r2SCAN+rVV10 predicts that a single Ru adatom on suspended graphene containing a divacancy with its 4 edge atoms alternately replaced by N and O (where it lands, in a periodic sheet of 70 atoms) has a work function of the face carrying the atom of 4.25 eV. PBE0-D3(BJ) predicts that the gas-phase reaction GeMe3(O2CH) → GeMe3 + O2CH (remark: not checked against measurements) has a BDE at 298 K of 418.1 kJ mol⁻¹ and a reaction entropy ΔS_r (298 K, 1 bar) of 175 J/(mol K).